Simulation summary

r²SCAN+rVV10 run on Ge2Te3 in P1, no. 1 finished: lattice thermal conductivity along a at 300 K by the Boltzmann equation in r2SCAN = 0.47 W/(m K), lattice thermal conductivity along b at 300 K by the Boltzmann equation in r2SCAN = 0.56 W/(m K), lattice thermal conductivity along c at 300 K by the Boltzmann equation in r2SCAN = 0.28 W/(m K), free path beyond which half of the heat is carried at 300 K by the Boltzmann equation in r2SCAN = 14.8 nm, mean lattice thermal conductivity with one isotope of each element at 300 K by the Boltzmann equation in r2SCAN = 0.43 W/(m K), share of the heat-carrying phonons' scattering that is by four-phonon collisions at 300 K by the Boltzmann equation in r2SCAN = 21.0 %
r²SCAN+rVV10 run on Cu2CdGeTe3S in Cm finished: lattice thermal conductivity along a at 300 K by the Boltzmann equation in r2SCAN = 4.29 W/(m K), lattice thermal conductivity along b at 300 K by the Boltzmann equation in r2SCAN = 3.99 W/(m K), lattice thermal conductivity along c at 300 K by the Boltzmann equation in r2SCAN = 3.79 W/(m K), free path beyond which half of the heat is carried at 300 K by the Boltzmann equation in r2SCAN = 107.4 nm, mean lattice thermal conductivity with one isotope of each element at 300 K by the Boltzmann equation in r2SCAN = 3.94 W/(m K), share of the heat-carrying phonons' scattering that is by four-phonon collisions at 300 K by the Boltzmann equation in r2SCAN = 14.7 %